Trichloro(cyclopentadienyl)hafnium adsorbed on a full inhibitor layer of bis(dimethylamino)dimethylsilane (bound by SiMe2(NMe2)2 + H* → SiC4H12N* + C2H7N; 2.1 per nm²) on amorphous SiO₂ surface with an OH density of 4.1 nm⁻² (cell footprint 1.45 nm²) was studied in transition-state theory on optB88-vdW//r2SCAN+rVV10 (remark: not checked against measurements; one patch of a glass that a learned potential made; the slab has a lower form; with estimated vibrations), where its molecular desorption activation energy from the local Arrhenius slope at 250 °C equals 0.89 eV, its log10 of the molecular desorption rate constant in s⁻¹ at 150 °C equals 7.2, its log10 of the molecular desorption rate constant in s⁻¹ at 250 °C equals 9.2 and its log10 of the molecular desorption rate constant in s⁻¹ at 350 °C equals 10.6.